- Sr3Ca2Ag4 (C2/m, #12): r2SCAN meta-GGA (remark: metallic, and in good metals electrons carry most of the heat) bulk over shear modulus 2.43, longitudinal sound speed 2.99 km/s, transverse sound speed 1.54 km/s, mean sound speed 1.73 km/s, Debye temperature 162 K, minimum lattice thermal conductivity 0.33 W/(m K)
- BaSrIn6 (P-6m2): r2SCAN meta-GGA reflectance (450 nm) 59 %, reflectance (550 nm) 64 %, reflectance (633 nm) 65 %, reflectance (650 nm) 67 %
- Zr2RhZn2In6 (P4/mmm, #123): r2SCAN meta-GGA (remark: metallic, and in good metals electrons carry most of the heat) bulk over shear modulus 1.95, longitudinal sound speed 4.48 km/s, transverse sound speed 2.47 km/s, mean sound speed 2.75 km/s, Debye temperature 300 K, minimum lattice thermal conductivity 0.70 W/(m K)
- CaYPtGa (Amm2, #38): r2SCAN meta-GGA reflectance (450 nm) 45 %, reflectance (550 nm) 51 %, reflectance (633 nm) 63 %, reflectance (650 nm) 64 %